Crystal, System, Theory, Remark, Result
free-standing 2H-MoS₂ monolayer with N replacing one S atom and a neighbouring S atom missing from the same plane, -, hybrid DFT (HSE06), not checked against measurements, pairing energy for neutral defects (positive means attraction) 0.11 eV
hydroxylated (1̄11) surface of monoclinic HfO₂ with 2.3 terminal OH/nm² and 2.3 bridging OH/nm², "gain peak (mostly the antisymmetric C-F stretch of CF bonded to C and two F; the higher in wavenumber of 2 such) in the infrared difference spectrum (after less before, reacting groups only, field normal to the surface, 20 cm-1 line width) of the step OH* + CF3COOH → O2CCF3* + H2O, supercell cross-section 1.3 nm²", r²SCAN+rVV10, such values missed their lab check in r2SCAN+rVV10; the product may have lower forms, ω_harm 1216 cm^-1
amorphous Al2O3 with 7.2 OH per nm², "tetrakis(dimethylamido)hafnium adsorbed on a full inhibitor layer of acetylacetone (enol) (bound by Hacac + OH* → C5H7O2* + H2O; 3.6 per nm²), less one molecule per cell,, 1.11 nm² cell, gas at 10 Pa", transition-state theory on optB88-vdW//r²SCAN+rVV10, not checked against measurements; one patch of a glass that a learned potential made; the slab has a lower form; with estimated vibrations, "log₁₀ of the equilibrium fractional surface coverage of the undissociated molecule at 250 °C, reactions excluded -5.8"
cubic diamond (C), "vacancy, lowest formation energy configuration for each q", hybrid DFT (HSE06), the spin is unsure, "hydrostatic strain-induced shift in formation energy for charge state q = 0 at ΔV/V = -1.5% 29 meV; hydrostatic strain-induced shift in formation energy for charge state q = 0 at ΔV/V = +1.5% -41 meV; change in defect formation energy at -2% biaxial strain in the (001) plane, most favorable orientation, charge state 0 -126 meV; change in defect formation energy at +2% biaxial strain in the (001) plane, most favorable orientation, charge state 0 -278 meV; change in defect formation energy at -1% strain under uniaxial stress along [110] for charge state 0, most favorable orientation -15 meV; change in defect formation energy at +1% strain under uniaxial stress along [110] for charge state 0, most favorable orientation -63 meV"
the reaction NH2NH* → NH2N* + H* on Mo/N-terminated β-Mo2N(001), -, harmonic transition-state theory on rev-vdW-DF2, this method missed its lab check on barriers, "200 °C forward rate constant, log10(k/s⁻¹) 1.4; 300 °C forward rate constant, log10(k/s⁻¹) 3.5; 400 °C forward rate constant, log10(k/s⁻¹) 5.0; log10 of the reverse rate constant in s⁻¹ at 300 °C, per site at unit coverages 0.5"
"Al₀.₇₅Sc₀.₂₅N (wurtzite), Ca content 4.17% and Si content 4.17% of cation sites", "0 GPa, Al₃₂Sc₁₂Si₂Ca₂N₄₈ quasirandom supercell, single configuration", DFT-PBEsol, the same calculation in r2SCAN+rVV10 missed its lab check, kt^2 16.9 %
reaction WOS(g) + e⁻ → WS⁺(g) + O⁻(g) + e⁻, -, r²SCAN-D4//ωB97X-D3(BJ), not checked against measurements; a ground state's spin is unsure, thermodynamic threshold energy at 0 K 13.26 eV
Fe(CO) → Fe + CO (gas phase), -, CCSD(T)//ωB97X-D3(BJ), not checked against measurements; a ground state's spin is unsure; the neutral has a lower form, ΔE_diss(0 K) 0.08 eV
"In-Ga-Zn oxide (amorphous, 2:1:1 metal atomic ratio)", "O atom (bonded to 2 In and 2 Zn; 3.00 Å from the defect) at interstitial H (charge -1; as a hydroxyl; nearest metals Zn at 2.1 Å, Zn at 2.3 Å, Ga at 2.3 Å, In at 2.7 Å and In at 3.0 Å)", DFT (r2SCAN), "such values missed their lab check; a learned potential made the glass; it may ionize in a larger cell; metals trap two of the electrons, and in HSE06 such forms are almost never as stable as charge +1", ¹⁷O C_Q -2.54 MHz; quadrupolar asymmetry parameter ηQ 0.66
gas-phase dissociative electron attachment e⁻ + Fe(CO)3(NCMe) → Fe(CO)3⁻ + MeCN, NCMe: acetonitrile, B2GP-PLYP-D3(BJ)//ωB97X-D3(BJ), not checked against measurements; spin-contaminated; a ground state's spin is unsure, thermodynamic threshold energy at 0 K -0.59 eV
polar orthorhombic (Pca21) ZrO2 with Sr on 3.12% of the cation sites and compensating vacancies on 1.56% of the O sites, "(001) film at +2% biaxial strain, one quasi-random Zr31SrO63 cell, uniform polarization reversal through the tetragonal structure", DFT (r2SCAN), "not checked against measurements; the tetragonal structure is no minimum here, so the path may pass by others", "energy of the switched state referenced to the as-built state, dopants staying on the same sites 17.3 meV per formula unit; ½ΔP on switching, c-axis component 37.7 μC cm⁻²"
the reaction Ta(NH3)Cl4* → Ta(NH2)Cl4* + H* on N-terminated ε-TaN(10-11), -, harmonic transition-state theory on optB88-vdW//rev-vdW-DF2, the same calculation in rev-vdW-DF2 missed its lab check on barriers, "200 °C forward rate constant, log10(k/s⁻¹) 2.9; 300 °C forward rate constant, log10(k/s⁻¹) 4.6; 400 °C forward rate constant, log10(k/s⁻¹) 5.8"